First-principles data

When a (11-20)-oriented surface of hexagonal perovskite rubidium cobalt trichloride (13.8 Å thick film) is calculated with HSE06 hybrid DFT (remark: doubtful: the cell's symmetry or starting geometry may have kept it from a lower structure), the IP is 7.26 eV. We ran HSE06 hybrid DFT on a (010)-oriented surface of orthorhombic TaNbMo2 in No. 35 (11.4 Å thick film) and found that its near-Fermi-level density of states (DOS, window half-width ≈ 0.2 eV) is 0.699 states/eV per atom. We ran r2SCAN meta-GGA on a (001)-oriented surface of cubic CuTeSe in No. 198 (9.4 Å thick film) and found that its γ_surf is 0.17 J/m2. We ran HISS on the (100) surface of AgPS in Pnma (5.9 Å film) and found that its electron affinity is 4.31 eV. When tetragonal CrNiRh2 in No. 123 is calculated with r2SCAN meta-GGA (remark: doubtful), the magnetic moment per atom is 0.21 μ_B/atom. When a (010)-oriented surface of orthorhombic ScZnSn in No. 62 (8.6 Å thick film) is calculated with HSEsol (remark: doubtful: it includes the strain energy of another functional's geometry), the γ_surf is 1.21 J/m2. When a substitutional yttrium impurity at the calcium site in cubic Ca2PtAu in No. 225 (1/16 substitution) is calculated with r²SCAN+SOC, the near-Fermi-level density of states (DOS, window half-width ≈ 0.4 eV) is 0.476 states/eV per atom. When Mg2CdHgTe3Se in P1 is calculated with PET-OMAD-S (machine-learned potential), the V/N is 32.1 Å³/atom. We ran SG4 on the (001) surface of La2NiAgZn in P21/m (6.9 Å film) and found that its near-Fermi-level density of states (DOS, window half-width ≈ 0.2 eV) is 0.905 states/eV per atom. We ran PET-OMat-S (machine-learned potential) on cubic MnRuCoGa in No. 216 (remark: without LO-TO splitting) and found that its ω_max(Γ) is 242 cm-1. We ran OFR2 on a substitutional tin impurity at the silicon site (6-fold site) in triclinic SrAu3Si2 in No. 2 (1/8 substitution) and found that its near-Fermi-level density of states (DOS, window half-width ≈ 0.4 eV) is 0.365 states/eV per atom. When a (101)-oriented surface of tetragonal YRhPO in No. 129 (10.5 Å thick film) is calculated with WC (remark: doubtful), the work function Φ is 4.35 eV. When indium antimonide-IV in No. 63 is calculated with r2SCAN meta-GGA (remark: doubtful: this method may have relaxed the cell to another structure than the given one), the near-Fermi-level density of states (DOS, window half-width ≈ 0.4 eV) is 0.374 states/eV per atom. When monoclinic MoWS2Se2 in No. 10 is calculated with r²SCAN+D3(BJ), the V/N is 19.2 Å³/atom. When a (10-11)-oriented surface of rhombohedral Mg3Au2Ag2 in No. 166 (11.7 Å thick film) is calculated with GGA-PBEsol, the near-Fermi-level density of states (DOS, window half-width ≈ 0.2 eV) is 0.355 states/eV per atom. We ran r²SCAN+SOC on a neutral rhodium antisite on the gallium site in tetragonal RuRhGa2 in No. 123 (32-atom supercell, referenced to the pure elements) (remark: doubtful: it includes the strain energy of another functional's geometry) and found that its defect formation energy is 1.84 eV.